Relaxed structures from a DFT study of Si on As's site at the As core of the 30° Shockley partial in AlAs (F-43m)

They can include metastable forms and reference structures, such as a clean host or a free molecule. Learned potentials proposed many of the starting structures, and made any amorphous part.

The defect in the dipole's cell (Al288As287Si, net moment 1 μB), relaxed in r2SCAN:
576
Lattice="21.4726 -19.6914 0.9582 20.3661 19.6914 -0.876 0 0 16.0645" pbc="T T T"
As 12.513 9.418 -0.376
Al 14.849 10.228 -0.257
Al 28.768 10.243 -0.313
As 17.218 6.143 -0.205
As 24.184 6.133 -0.172
Al 19.54 6.953 -0.172
Al 26.493 6.953 -0.227
As 19.514 9.411 -0.187
As 26.465 9.405 -0.233
Al 21.834 10.226 -0.182
As 14.876 12.695 -0.234
Al 17.211 13.509 -0.158
Al 24.152 13.505 -0.176
As 21.944 2.856 -0.089
Al 17.281 3.686 -0.137
Al 24.25 3.678 -0.113
As 21.837 12.684 -0.148
As 17.275 15.971 -0.073
As 24.178 15.96 -0.102
Al 15.234 0.412 0.036
Al 22.066 0.4 0.035
Al 19.612 16.806 -0.047
As 13.001 -0.451 0.125
Al 26.906 -2.866 0.231
Al 12.995 -2.911 0.28
As 29.34 -6.955 0.386
As 31.69 -3.603 0.378
Al 10.747 -6.299 0.459
Al 31.669 -6.094 0.477
As 10.773 -3.903 0.473
As 8.403 -7.013 0.594
Al 6.116 -2.886 0.722
Al 34.046 -2.837 0.817
As 6.149 -0.42 0.851
Al 3.919 0.437 0.947
As 41.27 -0.421 1.055
Al 38.975 0.415 1.113
As 34.224 -0.383 1.202
As 4.237 2.884 1.205
Al 6.604 3.676 1.281
As 6.654 6.144 1.373
Al 34.56 3.764 1.471
As 34.589 6.206 1.509
Al 9.001 6.929 1.555
Al 11.346 10.259 1.61
Si 9.589 -0.604 1.744
As 11.453 2.823 1.663
As 32.249 3.028 1.65
As 13.712 6.146 1.708
Al 29.951 7.014 1.658
As 29.94 9.454 1.676
Al 13.757 3.683 1.782
Al 27.712 3.692 1.836
As 20.706 6.133 1.845
As 27.661 6.148 1.774
Al 23.02 6.949 1.836
Al 16.039 6.958 1.789
As 16.024 9.42 1.764
As 22.99 9.404 1.823
Al 18.351 10.231 1.818
Al 25.304 10.219 1.783
As 25.296 12.669 1.814
As 18.457 2.862 1.894
As 25.416 2.859 1.9
Al 20.771 3.677 1.907
As 18.366 12.692 1.852
Al 20.691 13.512 1.87
Al 23.066 16.806 1.931
As 23.256 -0.422 2.045
As 30.101 -0.428 1.97
Al 25.556 0.405 2.016
As 20.742 15.972 1.954
As 16.309 -0.413 2.103
Al 11.735 0.376 2.054
Al 18.606 0.408 2.058
As 18.76 -16.815 2.2
Al 21.08 -15.986 2.164
As 21.145 -13.525 2.244
As 21.079 -3.691 2.182
Al 16.429 -2.869 2.211
Al 23.394 -2.877 2.187
Al 32.242 0.671 2.232
Al 16.533 -12.682 2.304
Al 23.471 -12.708 2.254
As 16.533 -10.23 2.33
As 23.492 -10.246 2.283
Al 18.847 -9.417 2.285
Al 25.821 -9.433 2.327
As 18.822 -6.961 2.268
As 25.812 -6.97 2.299
Al 14.176 -6.155 2.349
Al 21.138 -6.148 2.252
As 14.133 -3.7 2.307
As 28.1 -3.689 2.278
Al 30.425 -2.849 2.322
Al 28.14 -6.152 2.37
Al 9.559 -2.944 2.39
As 30.495 -10.279 2.469
Al 11.895 -9.444 2.463
As 11.88 -7.003 2.494
As 32.839 -6.949 2.515
Al 7.237 -6.202 2.614
Al 35.184 -6.166 2.723
As 7.258 -3.77 2.672
Al 7.574 0.396 2.729
As 35.241 -3.701 2.806
Al 37.598 -2.891 2.902
As 2.839 -0.421 2.968
Al 0.552 0.419 3.024
As 37.821 -0.434 3.103
Al 35.536 0.388 3.187
As 7.805 2.833 3.281
As 35.675 2.863 3.436
Al 33.435 7.004 3.538
Al 10.177 3.584 3.59
As 10.182 6.076 3.592
As 12.513 9.417 3.642
Al 31.126 3.838 3.68
As 31.104 6.263 3.664
Al 12.509 6.937 3.692
Al 28.78 10.249 3.701
As 14.944 2.857 3.83
As 28.879 2.867 3.835
As 17.212 6.135 3.812
As 24.191 6.137 3.842
Al 19.535 6.95 3.846
Al 26.499 6.964 3.787
As 19.515 9.41 3.828
As 26.471 9.416 3.782
Al 14.847 10.232 3.762
Al 21.836 10.229 3.835
As 14.869 12.7 3.786
Al 24.166 13.514 3.836
As 21.948 2.858 3.925
Al 17.27 3.675 3.883
Al 24.251 3.681 3.901
As 21.847 12.69 3.867
Al 17.204 13.509 3.862
As 24.22 15.977 3.912
Al 22.095 0.404 4.044
Al 28.972 0.397 3.993
As 17.26 15.971 3.954
Al 19.594 16.803 3.973
As 19.8 -0.418 4.059
As 26.684 -0.425 4.059
Al 15.084 0.406 4.082
As 22.222 -16.811 4.167
Al 17.614 -15.986 4.224
Al 24.558 -15.986 4.177
As 17.607 -3.694 4.213
As 24.575 -3.698 4.218
Al 19.911 -2.873 4.182
As 12.765 -0.425 4.19
As 17.672 -13.524 4.297
As 24.628 -13.524 4.265
Al 19.989 -12.703 4.26
Al 26.965 -12.712 4.329
As 20.003 -10.242 4.29
As 26.995 -10.244 4.348
Al 15.376 -9.422 4.35
Al 22.324 -9.427 4.287
As 15.353 -6.971 4.34
As 22.307 -6.967 4.268
Al 24.63 -6.156 4.293
Al 17.661 -6.149 4.278
Al 12.945 -2.876 4.303
Al 26.895 -2.874 4.254
As 13.071 -10.251 4.439
As 29.343 -6.951 4.402
As 31.703 -3.601 4.391
Al 29.331 -9.431 4.453
Al 10.691 -6.139 4.488
Al 31.673 -6.094 4.492
As 10.64 -3.666 4.491
As 8.397 -6.996 4.608
Al 6.182 -2.891 4.71
Al 34.077 -2.868 4.814
As 6.427 -0.424 4.803
Al 4.101 0.411 4.94
Al 32.254 0.672 4.963
As 41.212 -0.424 5.088
As 34.398 -0.44 5.212
Al 38.924 0.417 5.154
As 4.265 2.872 5.214
Al 6.616 3.684 5.27
As 6.661 6.149 5.384
Al 34.578 3.763 5.465
As 34.594 6.205 5.526
Al 9.005 6.932 5.562
Al 11.346 10.262 5.625
As 11.392 2.786 5.698
As 32.281 3.006 5.652
As 13.693 6.118 5.728
Al 29.947 7.02 5.692
As 29.938 9.459 5.698
Al 13.733 3.648 5.806
Al 27.705 3.696 5.829
As 27.657 6.151 5.789
Al 16.026 6.942 5.805
Al 23.023 6.95 5.849
As 16.018 9.407 5.778
As 22.992 9.405 5.839
Al 18.347 10.223 5.833
Al 25.306 10.219 5.8
As 25.296 12.672 5.834
As 18.463 2.862 5.907
As 25.411 2.86 5.915
Al 20.777 3.678 5.922
As 20.709 6.134 5.859
As 18.367 12.685 5.865
Al 20.692 13.509 5.882
Al 23.069 16.81 5.932
As 30.263 -0.373 5.984
Al 18.625 0.408 6.043
As 20.746 15.97 5.96
As 16.335 -0.421 6.059
As 23.239 -0.424 6.077
Al 25.533 0.405 6.052
As 18.748 -16.814 6.219
Al 21.071 -15.983 6.183
As 21.078 -3.692 6.205
Al 16.437 -2.876 6.21
Al 23.392 -2.878 6.208
As 21.141 -13.523 6.261
Al 16.537 -12.681 6.32
Al 23.467 -12.7 6.271
As 23.493 -10.239 6.299
Al 18.848 -9.417 6.304
Al 25.822 -9.427 6.345
As 18.822 -6.962 6.29
As 25.819 -6.962 6.316
Al 14.185 -6.167 6.35
Al 21.138 -6.149 6.271
As 14.142 -3.714 6.283
As 28.121 -3.671 6.291
Al 30.448 -2.814 6.329
Al 11.664 0.383 6.26
As 16.534 -10.23 6.351
Al 11.896 -9.451 6.448
As 11.884 -7.011 6.441
Al 28.149 -6.139 6.386
As 30.497 -10.278 6.484
As 32.837 -6.947 6.534
Al 7.239 -6.211 6.637
Al 9.545 -3.017 6.621
Al 35.179 -6.16 6.748
As 7.234 -3.768 6.718
As 35.226 -3.692 6.845
Al 37.582 -2.88 6.928
As 2.866 -0.414 6.915
Al 7.363 0.43 6.943
Al 0.573 0.42 6.996
As 9.542 -0.608 7.249
As 37.753 -0.417 7.154
Al 35.462 0.451 7.27
As 7.777 2.855 7.302
As 35.665 2.9 7.464
Al 10.165 3.6 7.632
As 10.172 6.084 7.609
Al 33.429 7.01 7.552
Al 31.114 3.762 7.674
As 31.115 6.209 7.672
Al 12.505 6.937 7.71
As 12.512 9.416 7.656
Al 28.77 10.242 7.719
As 14.964 2.857 7.843
As 28.852 2.889 7.843
As 17.216 6.141 7.827
Al 26.494 6.954 7.805
As 19.514 9.41 7.845
As 26.465 9.407 7.799
Al 14.848 10.227 7.776
As 14.876 12.694 7.798
Al 29.033 0.447 7.948
As 21.945 2.856 7.943
Al 17.281 3.684 7.895
Al 24.251 3.679 7.919
As 24.185 6.134 7.86
Al 19.539 6.952 7.861
Al 21.834 10.225 7.851
As 21.836 12.683 7.885
Al 17.21 13.508 7.874
Al 24.152 13.502 7.854
As 24.173 15.959 7.929
As 17.274 15.97 7.96
Al 19.61 16.805 7.985
As 19.764 -0.416 8.084
As 26.739 -0.413 8.053
Al 15.237 0.413 8.071
Al 22.068 0.401 8.068
As 22.229 -16.811 8.175
Al 17.615 -15.981 8.247
Al 24.565 -15.986 8.182
As 17.592 -3.69 8.233
As 24.585 -3.691 8.232
Al 19.9 -2.871 8.2
As 12.992 -0.462 8.159
As 17.673 -13.521 8.315
As 24.63 -13.524 8.274
Al 19.991 -12.701 8.278
Al 26.967 -12.717 8.344
As 20.007 -10.241 8.307
Al 22.327 -9.425 8.305
As 22.313 -6.965 8.284
Al 24.635 -6.151 8.309
Al 17.652 -6.146 8.296
Al 13.017 -2.925 8.311
Al 26.906 -2.866 8.264
As 26.995 -10.248 8.364
Al 15.366 -9.42 8.367
As 15.34 -6.966 8.361
As 29.34 -6.954 8.419
As 31.689 -3.603 8.41
As 13.052 -10.232 8.456
Al 29.33 -9.434 8.469
Al 10.747 -6.305 8.495
Al 31.668 -6.093 8.51
As 10.779 -3.896 8.501
As 8.403 -7.012 8.624
Al 6.109 -2.9 8.74
Al 34.046 -2.837 8.849
As 6.152 -0.428 8.878
Al 3.913 0.44 8.985
As 41.268 -0.422 9.087
Al 38.973 0.415 9.146
As 34.224 -0.383 9.234
As 4.237 2.885 9.238
Al 6.602 3.679 9.306
As 6.654 6.144 9.408
Al 34.561 3.763 9.503
As 34.589 6.204 9.54
Al 9.001 6.928 9.587
Al 11.345 10.257 9.642
As 11.438 2.816 9.697
As 32.249 3.028 9.683
As 13.705 6.136 9.741
Al 29.952 7.014 9.691
As 29.94 9.456 9.709
As 9.596 -0.617 9.784
Al 13.76 3.674 9.817
As 27.661 6.149 9.807
Al 16.035 6.952 9.822
As 16.021 9.414 9.797
Al 25.308 10.224 9.816
As 25.301 12.677 9.846
As 18.457 2.861 9.926
As 25.417 2.86 9.932
Al 20.773 3.677 9.939
Al 27.712 3.693 9.869
As 20.706 6.134 9.877
Al 23.022 6.951 9.868
As 22.993 9.407 9.855
Al 18.349 10.228 9.851
As 18.365 12.69 9.884
Al 20.69 13.51 9.903
As 30.101 -0.428 10.002
Al 25.558 0.406 10.048
As 20.741 15.97 9.986
Al 23.064 16.804 9.966
As 16.307 -0.415 10.136
As 23.258 -0.422 10.078
Al 11.787 0.398 10.089
Al 18.608 0.408 10.09
As 18.76 -16.815 10.233
Al 21.079 -15.985 10.197
As 21.081 -3.691 10.215
Al 16.437 -2.871 10.243
Al 23.396 -2.877 10.22
As 21.144 -13.525 10.277
Al 16.534 -12.683 10.336
Al 23.47 -12.708 10.287
As 23.492 -10.245 10.316
Al 18.848 -9.418 10.317
As 18.824 -6.962 10.301
As 25.812 -6.969 10.333
Al 21.14 -6.148 10.284
As 14.141 -3.706 10.341
As 28.1 -3.689 10.311
Al 32.242 0.671 10.263
As 16.534 -10.232 10.362
Al 25.819 -9.432 10.361
Al 14.182 -6.163 10.382
Al 28.14 -6.152 10.403
Al 9.57 -3.017 10.431
Al 30.425 -2.849 10.355
As 30.495 -10.281 10.502
Al 11.896 -9.446 10.495
As 11.882 -7.003 10.527
As 32.839 -6.951 10.548
Al 7.245 -6.201 10.646
As 7.256 -3.753 10.702
Al 35.183 -6.167 10.755
As 35.24 -3.702 10.838
Al 7.498 0.408 10.772
Al 37.597 -2.891 10.934
As 2.834 -0.422 11
As 37.819 -0.434 11.135
Al 0.547 0.42 11.056
Al 35.535 0.388 11.219
As 7.82 2.821 11.302
As 35.675 2.862 11.468
Al 10.192 3.584 11.646
As 10.18 6.072 11.624
Al 33.436 7.003 11.569
Al 31.126 3.838 11.712
As 31.104 6.263 11.696
Al 12.509 6.934 11.728
As 12.512 9.414 11.674
Al 28.781 10.252 11.733
As 17.21 6.133 11.845
Al 26.499 6.965 11.819
As 26.472 9.419 11.814
Al 14.846 10.23 11.794
As 14.868 12.698 11.818
As 14.943 2.855 11.865
As 28.879 2.867 11.867
Al 17.272 3.673 11.916
Al 24.252 3.682 11.933
As 24.191 6.138 11.874
Al 19.535 6.949 11.878
As 19.515 9.409 11.861
Al 21.836 10.229 11.867
As 21.848 12.689 11.899
Al 17.204 13.508 11.894
Al 24.167 13.513 11.872
As 24.22 15.975 11.944
Al 28.972 0.397 12.025
As 21.948 2.859 11.956
As 17.259 15.97 11.986
Al 19.593 16.802 12.006
As 19.801 -0.418 12.09
As 26.684 -0.425 12.091
Al 15.078 0.405 12.111
Al 22.097 0.404 12.075
As 22.222 -16.811 12.199
Al 24.558 -15.986 12.213
As 17.609 -3.695 12.248
Al 19.913 -2.873 12.215
As 12.745 -0.426 12.226
Al 17.614 -15.986 12.257
As 17.671 -13.524 12.33
As 24.627 -13.524 12.298
Al 19.989 -12.702 12.293
As 20.002 -10.242 12.323
Al 22.324 -9.426 12.32
As 22.307 -6.967 12.301
Al 24.63 -6.156 12.327
Al 17.662 -6.15 12.31
As 24.575 -3.697 12.251
Al 12.953 -2.881 12.333
Al 26.895 -2.874 12.287
Al 26.964 -12.714 12.365
As 26.995 -10.246 12.381
Al 15.378 -9.423 12.382
As 15.355 -6.973 12.374
As 29.342 -6.952 12.434
As 31.702 -3.602 12.424
As 13.072 -10.253 12.47
Al 29.33 -9.432 12.486
Al 10.693 -6.141 12.521
Al 31.673 -6.095 12.524
As 10.644 -3.658 12.536
As 8.397 -6.99 12.642
Al 6.18 -2.894 12.76
Al 34.077 -2.868 12.847
As 6.423 -0.43 12.846
Al 4.092 0.41 12.971
Al 32.253 0.672 12.996
As 41.208 -0.424 13.118
As 34.397 -0.44 13.244
Al 38.92 0.417 13.185
As 4.267 2.869 13.246
Al 6.622 3.666 13.316
As 6.664 6.136 13.412
Al 34.578 3.763 13.498
As 34.594 6.205 13.558
Al 9.006 6.929 13.599
As 11.397 2.784 13.739
As 32.281 3.006 13.684
Al 29.947 7.021 13.723
As 29.938 9.46 13.73
Al 11.345 10.26 13.658
Al 13.734 3.648 13.845
As 13.694 6.118 13.762
As 27.657 6.152 13.821
Al 16.027 6.942 13.838
As 16.018 9.407 13.811
Al 25.307 10.222 13.833
As 18.464 2.862 13.939
As 25.411 2.86 13.947
Al 27.705 3.697 13.861
As 20.709 6.135 13.891
Al 23.024 6.95 13.882
As 22.993 9.406 13.871
Al 18.348 10.223 13.866
As 18.367 12.685 13.896
As 25.299 12.674 13.868
Al 20.692 13.509 13.915
As 30.262 -0.373 14.016
Al 20.777 3.678 13.954
As 20.747 15.969 13.992
Al 23.07 16.809 13.969
As 16.332 -0.42 14.085
As 23.238 -0.424 14.109
Al 18.623 0.408 14.071
Al 25.532 0.405 14.084
Al 21.07 -15.983 14.216
As 21.077 -3.692 14.239
Al 16.432 -2.875 14.242
Al 23.391 -2.878 14.24
As 18.747 -16.814 14.252
As 21.141 -13.523 14.294
Al 23.466 -12.7 14.305
As 23.493 -10.239 14.331
Al 18.847 -9.417 14.337
As 18.821 -6.961 14.323
As 25.819 -6.962 14.348
Al 21.137 -6.149 14.304
As 14.137 -3.71 14.32
As 28.121 -3.671 14.323
Al 11.63 0.372 14.313
Al 16.537 -12.681 14.353
As 16.533 -10.229 14.385
Al 25.822 -9.427 14.378
Al 14.183 -6.164 14.381
Al 28.149 -6.14 14.418
Al 30.448 -2.814 14.362
As 30.496 -10.281 14.515
Al 11.896 -9.452 14.477
As 11.885 -7.013 14.471
As 32.837 -6.948 14.565
Al 7.242 -6.202 14.677
Al 9.547 -2.975 14.676
Al 35.179 -6.161 14.78
As 7.241 -3.761 14.759
As 35.226 -3.692 14.877
As 2.86 -0.415 14.944
Al 37.582 -2.88 14.96
Al 0.57 0.42 15.025
Al 7.396 0.413 14.99
As 37.753 -0.417 15.186
As 9.557 -0.598 15.32
Al 35.462 0.451 15.303
As 7.784 2.848 15.342
As 35.664 2.901 15.496
As 10.174 6.084 15.642
Al 33.429 7.011 15.584
Al 10.171 3.598 15.679
Al 31.114 3.763 15.706
As 31.115 6.209 15.704
Al 12.505 6.939 15.744
As 14.967 2.859 15.878
As 28.852 2.889 15.875
Al 29.032 0.447 15.981
As 19.761 -0.415 16.114
As 26.739 -0.413 16.086
As 22.229 -16.811 16.206
Al 24.566 -15.988 16.217
Al 19.896 -2.871 16.232
Al 17.615 -15.981 16.279
As 17.673 -13.521 16.348
As 24.631 -13.525 16.305
Al 19.99 -12.701 16.311
As 20.006 -10.241 16.339
Al 22.327 -9.425 16.337
As 22.312 -6.965 16.317
Al 24.635 -6.151 16.341
Al 17.648 -6.144 16.328
As 17.588 -3.687 16.265
As 24.585 -3.691 16.264
Al 26.97 -12.723 16.374
As 26.996 -10.252 16.394
Al 15.364 -9.417 16.4
As 15.337 -6.963 16.393
As 13.05 -10.23 16.488
Al 29.33 -9.435 16.501
